Formula & Space group & System & measured & Functional & Remark & Surface energy [J/m2] \\
\hline
Fe$_2$Ni$_3$ (31-1) surface & C2/m & - & - & r²SCAN & - & 2.23 \\
Y$_2$Pd$_4$Zn$_3$ (150) surface & Cmce & - & - & r²SCAN & - & 1.35 \\
Ta$_3$C$_2$ (01-18) surface & R-3m & - & - & r²SCAN & - & 2.61 \\
CoNi$_8$ (211) surface & I4/mmm & - & - & r²SCAN+rVV10 & - & 2.87 \\
Zr$_2$NbGe$_2$ (310) surface & P4/mbm & - & - & r²SCAN & - & 2.14 \\
ordered ZnTe$_{0.75}$S$_{0.25}$ (331) surface & P-43m & - & - & r²SCAN & - & 0.43 \\
Fe$_4$Pt (310) surface & I4/m & - & - & r²SCAN & - & 2.26 \\
zinc telluride (001) surface & F-43m & another cut of the same face & ZnTe (F-43m): surface energy = 0.56 J/m² ((110) face, fracture energy, fracture experiments) & r²SCAN+rVV10 & may be polar & 1.55 \\
Ti5Rh6Al & Immm & (001) surface & - & LDA & - & 2.43 \\
K$_2$Zn$_3$S$_4$ (123) surface & Ibam & - & - & r²SCAN+rVV10 & - & 0.47 \\
BaIn$_2$F$_8$ (11-1) surface & C2/m & - & - & r²SCAN & - & 0.50 \\
DyNi2P2 (001) & No. 139 & spin-restricted & - & r²SCAN & - & 1.49 \\